Calculated properties

Q: What does r2SCAN meta-GGA give for Na2TcF6 in P-3m1?
A: The density ρ is 3.71 g/cm³.

Task: estimate the r2SCAN+rVV10 result for Cd(SeH)Br in C2/m (remark: elastically unstable).
Answer: density ρ 4.34 g/cm³